DFT results

Formula, Case, Method, Si-N Wiberg bond order (bond to the leaving group), Intrinsic atomic orbital charge on the central Si [e], Intrinsic atomic orbital charge on the leaving N [e]
fifth transition state in the aqueous cleavage of the Si-N bond of Si(OSiH3)(NH2)2-NHSiH3 (a cluster model of silicon oxynitride) by H3PO4 with H3O⁺, "3 further explicit waters, etchant at 1 mol/L, its parts already together, associative path; at this point: H transfer", ωB97M-V/SMD//B3LYP-D4, 0.65, 1.81, -1.09
second intermediate in the aqueous cleavage of the Si-N bond of Si(OSiH3)2(NH2)-NHSiH3 (a cluster model of silicon oxynitride) by H2PO4⁻, "3 further explicit waters, etchant at 1 mol/L, associative path; at this point: adduct", ωB97M-V/SMD//B3LYP-D4, 0.45, 1.84, -0.95